DFT results

* KLaTi2O6 (P4/mmm, No. 123), N_O (site 2 of 3), 16.7% N: LDA lattice constant a 3.862 Å, lattice constant c 7.861 Å, mean distance from the doped site to its 2 nearest neighbours 1.924 Å, change in volume per atom 2.012 %